Simulation summary

| Compound | System | Functional | Remark | Molecular ΔE_ads (negative for binding) [eV] |
|---|---|---|---|---|
| amorphous SiO2 with 4.1×10¹⁴ OH/cm² | dicarbonyl(cyclopentadienyl)(ethyl)ruthenium adsorbed, slab cell with a surface area of 1.45 nm² | optB88-vdW//r2SCAN+rVV10 | not checked against measurements; one patch of a glass that a learned potential made; the slab has a lower form | -1.32 |